Simulation summary

crystal  symmetry  system  method  remark  result  lab value
(10-10)-oriented Sr2LaAg6 surface  P6/mmm, no. 191  21.3 Å thick  DFT-r2SCAN  -  vacuum work function 3.18 eV  -
chalcopyrite silver aluminum diselenide  I-42d, no. 122  Na_Al, doped with 10% sodium  DFT-HSE06  -  calculated maximum gap around the Fermi energy 2.090 eV; calculated highest occupied to lowest unoccupied eigenvalue gap 0.000 eV  undoped AgAlSe2 (chalcopyrite, I-42d): band gap = 2.55 eV
LiLaC2O6  C2/c, no. 15  -  SOGGA  -  calculated maximum gap around the Fermi energy 4.435 eV; calculated highest occupied to lowest unoccupied eigenvalue gap 4.435 eV  -
(11-20)-oriented MgScIr2Ga2 surface  P-3m1, no. 164  4.3 Å thick  optB88-vdW  doubtful  density of states N(E) averaged over approximately EF ± 0.2 eV 0.536 states/eV per atom  -
rhombohedral barium titanium oxide  -  -  DFT (LDA)  -  calculated maximum gap around the Fermi energy 2.383 eV; calculated highest occupied to lowest unoccupied eigenvalue gap 2.383 eV  BaTiO3 (P4mm): band gap = 3.1 eV (single crystal)
(110)-oriented Li2PtAl surface  F-43m, no. 216  6.4 Å thick  PET-MAD-S 1.6 (machine-learned potential)  -  surface energy 1.13 J/m^2  -
MgSb2P2O10  P1  C substituting for P (site 1 of 2), 1 in 6  DFT-HSE06  -  calculated maximum gap around the Fermi energy 1.621 eV; calculated highest occupied to lowest unoccupied eigenvalue gap 1.161 eV; net spin magnetic moment per cell 1 μ_B  -
MgSc3N  P1  O substituting for N (site 2 of 2), 1 in 6  OFR2  doubtful: it includes the strain energy of another functional's geometry  substitution energy -1.90 eV  -
CsHg2GaSe4  -  (001) film, about 9 Å thick (on the ordered crystal's own axes), with Cd for the outermost Hg  HISS  -  ionisation energy 6.43 eV  -
Pt5NiGeSi2  C2, no. 5  neutral Si_Ge, supercell of 36 atoms  DFT (LDA)  -  density of states N(E) averaged over approximately EF ± 0.4 eV 0.334 states/eV per atom  -
(110)-oriented Ag2Sn3Se8 surface  C2/m, no. 12  13.0 Å thick  DFT-r2SCAN  -  ionisation energy 5.45 eV  -
RbK2SbBr6  R3, no. 146  Se_Br (site 2 of 2), 1 out of 18  DFT-PBEsol  -  net spin magnetic moment per cell 1 μ_B; highest spin magnetic moment among all atomic sites 0.172 μ_B  -
ErAgTe2  P-421m  -  DFT-HSE06  doubtful  calculated band gap 1.46 eV  -
ZrTi3S4Se4  Cm, no. 8  -  rVV10  doubtful: the cell and its end members may not have kept one structure  enthalpy of mixing ΔH_mix from the P63mc end members ZrSSe and TiSSe 17.20 meV atom⁻¹  -
ordered Sc0.625In0.375N  Pmmm, no. 47  -  N12  -  calculated maximum gap around the Fermi energy 0.755 eV; calculated highest occupied to lowest unoccupied eigenvalue gap 0.755 eV  -
H2VSeO5  P-1, no. 2  Sb_Se, 1 out of 4  TM  -  calculated maximum gap around the Fermi energy 1.186 eV; calculated highest occupied to lowest unoccupied eigenvalue gap 0.000 eV  -
(100)-oriented NaCd2InS4 surface  I-42m, no. 121  15.1 Å thick  DFT-HSE06  -  mean nearest-neighbour distance 2.489 Å; film thickness (nucleus to nucleus) 15.07 Å; shortest interatomic distance d_min 2.389 Å  -
SnSiGe2Se8  C2, no. 5  -  DFT-r2SCAN  -  bulk modulus B 19 GPa  -
ZrPtNi4  F-43m, no. 216  neutral Ni_Pt, supercell of 24 atoms  DFT (LDA)  -  density of states N(E) averaged over approximately EF ± 0.4 eV 1.248 states/eV per atom  -
Rh2CuGe  Fm-3m  neutral N interstitial, 32-atom cell  DFT-PBEsol  -  density of states N(E) averaged over approximately EF ± 0.4 eV 0.418 states/eV per atom  -
MnZnF4  Pnc2  neutral F vacancy (next to 1 Mn and 2 Zn), 24-atom cell  r²SCAN+rVV10  not the ground state  calculated highest occupied to lowest unoccupied eigenvalue gap 0.417 eV  -
MgCu2SnSe4  I-42m, no. 121  -  DFT-HSE06  doubtful  calculated maximum gap around the Fermi energy 0.973 eV  -
GaB4As4Sb  I-4, no. 82  -  PET-OMAD-S (machine-learned potential)  -  elastic stiffness constant C44 96.65 GPa; ω_max(Γ) of the simulation cell 645.5 1/cm; Poisson's ratio νH in the Hill approximation 0.207; calculated Vickers hardness (empirical relation) 12.19 GPa; longitudinal acoustic velocity (polycrystalline average) 6.261 km/s; transverse sound velocity vt of the polycrystalline aggregate 3.807 km/s  -
Mn3Si4  I4/mmm, no. 139  Ge_Si (next to 8 Mn and 6 Si), 1 out of 20  PBEsol+DMFT  -  long-time d-shell moment in the paramagnet (maximum over sites) 0.503 μ_B; max. d-shell μ_inst 1.875 μ_B  -
ZrNb3O6  R-3, no. 148  W_Nb, 1 out of 12  r²SCAN+D3(BJ)-ATM  -  net spin magnetic moment per cell 1 μ_B; highest spin magnetic moment among all atomic sites 0.314 μ_B  -
(110)-oriented BaAg2Sb2 surface  P4/nmm, no. 129  4.8 Å thick  DFT-r2SCAN  -  mean nearest-neighbour distance 2.898 Å; film thickness (nucleus to nucleus) 3.090 Å; shortest interatomic distance d_min 2.740 Å  -
HfO2  P42/nmc  V substituting for Hf, 1 in 16  r²SCAN+D3(BJ)-ATM  -  substitution energy 3.94 eV  -
HfGaS  P4/nmm, no. 129  neutral S_Ga, supercell of 48 atoms  DFT-r2SCAN  doubtful  density of states N(E) averaged over approximately EF ± 0.4 eV 0.240 states/eV per atom  -
(001)-oriented IrSbAs surface  P21/c, no. 14  8.8 Å thick  DFT (LDA)  -  vacuum work function 4.94 eV  -
Au4Cu3In  C2/m  neutral Cu vacancy (next to 8 Au and 4 Cu), 32-atom cell  r²SCAN+SOC  -  density of states N(E) averaged over approximately EF ± 0.4 eV 0.298 states/eV per atom  -
dinickel orthosilicate (Ni2SiO4)  Fd-3m, no. 227  Pt_Ni, 1 out of 8  r²SCAN50  -  calculated maximum gap around the Fermi energy 6.073 eV; calculated highest occupied to lowest unoccupied eigenvalue gap 6.073 eV; net spin magnetic moment per cell 14 μ_B; highest spin magnetic moment among all atomic sites 1.825 μ_B  -
(100)-oriented Y2ScAu surface  Imm2, no. 44  5.4 Å thick  DFT-PBEsol  -  vacuum work function 3.34 eV  -